DFT results

HISS run on Ca3Ir2Zn3 in Cmcm finished: theoretical energy band gap = 0.00 eV
PBEsol run on Ga₅AlP₂As₄ in P3m1, neutral missing phosphorus atom (site 1 of 2), supercell size: 36 atoms (remark: doubtful) finished: total magnetic moment per cell = 0.250 μ_B, maximum spin magnetic moment on a single atom = 0.022 μ_B